Formula	Case	Theory	Remark	Result
the aqueous cleavage of the Ga-N bond of Ga(OH)2(H2O)-NHGa(OH)2(H2O) (a cluster model of GaN) by H2SO4	3 further explicit waters, etchant at 1 mol/L, its parts already together, a path on which the metal first binds the new group	r2SCAN-D4/SMD//B3LYP-D4	this method missed its lab check; includes the metal's uptake of water; the metal may hold too few waters; forms with a further bridge, which can be much lower, were left out	Gibbs free energy of the reactant complex relative to the separated reactants at 25 °C -40.4 kJ/mol; Gibbs free energy of the intermediate (bond intact, new non-water ligand on the metal) relative to the separated reactants at 25 °C -68.7 kJ/mol; Gibbs energy at 25 °C of the second transition state, where the gallium–nitrogen bond breaks, referenced to infinitely separated reactants -1.0 kJ/mol; relative Gibbs energy of the post-reaction complex (25 °C, separated reactants as zero) -72.1 kJ/mol
melt-quenched amorphous InGaZnO4 (quench rate 3 K/ps)	O atom (bonded to 2 Ga and 1 Zn; 3.61 Å from the defect) at interstitial H (charge +1; as a hydroxyl; nearest metals Ga at 2.3 Å, Zn at 2.4 Å, Zn at 2.5 Å, Ga at 2.6 Å and Zn at 3.2 Å)	HSE06 on r2SCAN geometries	such values missed their lab check; a learned potential made the glass	¹⁷O C_Q 5.14 MHz
L12 Al3Sc(111) / CsCl-type IrAl(110) junction	stack order bottom → top, 5:12 coincidence-lattice match, strained by at most 1.8%, twist angle 19° between consecutive crystals' close-packed rows	PBEsol + SOC + Landauer transport	the same calculation in r2SCAN missed its lab check on sharp joins of pure metals; an idealized interface; a layer is distorted or partly rebuilt	ASR (area-specific resistance) 5.31 fΩ m²; mode-averaged reflection probability of electrons injected from the bottom Al3Sc electrode 76.6 %; R̄ for electrons incident from the upper IrAl 59.0 %; ballistic Landauer conductance per unit area 0.1278 ×10¹⁵ S/m²
gas-phase electron-impact dissociative ionization RuClBr3 + e⁻ → Cl⁺ + RuBr3 + 2e⁻	-	B2GP-PLYP-D3(BJ)//ωB97X-D3(BJ)	not checked against measurements	thermochemical onset at 0 K 15.71 eV